[r²SCAN+rVV10] CsTlSn2S3 (space group C2): elastic shear modulus = 10 GPa, Young's modulus = 25 GPa